Calculated properties

compound & symmetry & system & functional & remark & result \\
\hline
BeCdSe2 & Pmn2_1, #31 & (100) facet, thickness t = 7.8 Å & HISS & - & calculated band gap 3.5 eV \\
rutile stannic oxide & - & substitutional Cu impurity at the Sn site, 1 of 8 replaced & vdW-DF & doubtful: the moment doesn't fit the electron count, so bands are partly filled on this k-mesh & net spin moment of the cell 0.854 μB; largest spin moment on one atom 0.358 μB \\